Computed values

Task: estimate the HSE06 (relaxed in HSE06) result for one N atom replacing one O atom in amorphous In-Zn oxide (In:Zn atomic ratio 1:2) (EF at the CBM, chemical potentials referenced to ½N₂ and ½O₂) (remark: a learned potential made the glass; not checked against measurements, and a related check on crystals missed).
Answer: standard deviation over sites of the formation energy (charge +1) 0.43 eV